Simulation summary

alpha-quartz SiO2, O_i-Zr_Si pair, total magnetic moment 1 μB for q = -1 and 0 μB for q = -2, metastable configuration at q = -1 by DFT (r2SCAN) (remark: such values missed their lab check) -> relaxation energy in charge state -1, from the equilibrium geometry of charge state -2 1.42 eV, Huang-Rhys parameter for charge state -1, from the relaxed geometry of charge state -2 41, effective vibrational quantum ħΩ at charge -1 along the generalized coordinate Q between charge states -1 and -2 29 meV, relaxation energy in charge state -2, from the equilibrium geometry of charge state -1 1.96 eV, Huang-Rhys parameter for charge state -2, from the relaxed geometry of charge state -1 51, effective vibrational quantum ħΩ at charge -2 along the generalized coordinate Q between charge states -1 and -2 34 meV
monoclinic HfO2 (#14), V_O-W_Hf pair, occupying the O(3 Hf, mean 2.08 Å) site, net magnetization 2 μB in charge state +2 and 1 μB in charge state +1, metastable configuration in charge states +2 and +1 by hybrid DFT (HSE06) (remark: such values missed their lab check) -> relaxation energy in charge state +2, from the equilibrium geometry of charge state +1 1.01 eV, Huang-Rhys parameter for charge state +2, from the relaxed geometry of charge state +1 40, effective vibrational quantum ħΩ at charge +2 along the generalized coordinate Q between charge states +2 and +1 20 meV, relaxation energy in charge state +1, from the equilibrium geometry of charge state +2 0.98 eV, Huang-Rhys parameter for charge state +1, from the relaxed geometry of charge state +2 37, effective vibrational quantum ħΩ at charge +1 along the generalized coordinate Q between charge states +2 and +1 21 meV
wurtzite AlN, H_i-Mg_Al pair, overall spin moment 1 μB when the defect charge is -1, 0 μB when it is -2 by DD-r²SCAN (remark: one charge is never the lowest (negative U); the pair isn't bound at some charges; such values missed their lab check) -> relaxation energy in charge state -1, from the equilibrium geometry of charge state -2 1.31 eV, Huang-Rhys parameter for charge state -1, from the relaxed geometry of charge state -2 19, effective vibrational quantum ħΩ at charge -1 along the generalized coordinate Q between charge states -1 and -2 64 meV, relaxation energy in charge state -2, from the equilibrium geometry of charge state -1 1.64 eV, Huang-Rhys parameter for charge state -2, from the relaxed geometry of charge state -1 21, effective vibrational quantum ħΩ at charge -2 along the generalized coordinate Q between charge states -1 and -2 76 meV
4H-SiC, Mg_Si-Ge_Si pair, at the h site of Si and the k site of Si, spin moment 1 μB in charge state -1 and 0 μB in charge state -2 by HISS (remark: the pair isn't bound at some charges; such values missed their lab check) -> relaxation energy in charge state -1, from the equilibrium geometry of charge state -2 0.44 eV, Huang-Rhys parameter for charge state -1, from the relaxed geometry of charge state -2 6.7, effective vibrational quantum ħΩ at charge -1 along the generalized coordinate Q between charge states -1 and -2 59 meV, relaxation energy in charge state -2, from the equilibrium geometry of charge state -1 0.49 eV, Huang-Rhys parameter for charge state -2, from the relaxed geometry of charge state -1 7.0, effective vibrational quantum ħΩ at charge -2 along the generalized coordinate Q between charge states -1 and -2 64 meV
β-Si3N4, Ce_Si by hybrid DFT (HSE06) (remark: not checked against measurements) -> relaxation energy for hole capture in charge state -1 1.80 eV, luminescence band maximum for radiative capture of a hole by the defect with charge -1 1.31 eV, emission bandwidth at 300 K for hole capture by a center of charge -1 0.80 eV
bixbyite In2O3 (Ia-3), Br on O's site, net spin 0 μB at charge +3 and 1 μB at charge +2 by hybrid DFT (HSE06) (remark: from an extrapolated curve; such values missed their lab check) -> relaxation energy in charge state +3, from the equilibrium geometry of charge state +2 1.72 eV, Huang-Rhys parameter for charge state +3, from the relaxed geometry of charge state +2 50, relaxation energy in charge state +2, from the equilibrium geometry of charge state +3 2.05 eV, Huang-Rhys parameter for charge state +2, from the relaxed geometry of charge state +3 94
monoclinic Ga2O3, Br_O, O site with 3 Ga ligands, mean bond length 1.91 Å, net spin moment 0 μB when the charge is +3 and 1 μB when it is +2 by DD-r²SCAN (remark: one charge is never the lowest (negative U); from an extrapolated curve; such values missed their lab check) -> relaxation energy in charge state +3, from the equilibrium geometry of charge state +2 2.68 eV
corundum (Al2O3), Ni_Al, overall spin moment 1 μB when the defect charge is 0, 2 μB when it is -1 by DFT (r2SCAN) (remark: such values missed their lab check) -> relaxation energy in charge state 0, from the equilibrium geometry of charge state -1 1.09 eV, Huang-Rhys parameter for charge state 0, from the relaxed geometry of charge state -1 14, effective vibrational quantum ħΩ at charge 0 along the generalized coordinate Q between charge states 0 and -1 64 meV, relaxation energy in charge state -1, from the equilibrium geometry of charge state 0 1.21 eV, Huang-Rhys parameter for charge state -1, from the relaxed geometry of charge state 0 16, effective vibrational quantum ħΩ at charge -1 along the generalized coordinate Q between charge states 0 and -1 65 meV